First-principles data

When Fe2PtNi (#47) is calculated with EAM (force field), the average volume per atom is 11.8 Å³ per atom. When Cs3TeH (#221) is calculated with PBEsol, the average volume per atom is 38.5 Å³ per atom.